First-principles data

[DFT-LDA] FeNiSe4 in P21/c, (010) surface, 11.6 Å film: electronic density of states near the Fermi level (within about 0.2 eV) = 0.625 states/eV per atom, max. atomic spin moment ms = 0.000 Bohr magnetons
[HSE] (001)-oriented NiPt surface in I41/amd, no. 141, film 5.7 angstroms in thickness: electronic density of states near the Fermi level (within about 0.2 eV) = 0.288 states/eV per atom, spin polarization P close to the Fermi level = -41.16 %, max. atomic spin moment ms = 1.357 Bohr magnetons
[WC] Sb4SeTe5 in Imm2, no. 44: electronic density of states near the Fermi level (within about 0.2 eV) = 0.654 states/eV per atom
[HSE] neptunium (Np) in P4/nmm, no. 129: electronic density of states near the Fermi level (within about 0.2 eV) = 1.119 states/eV per atom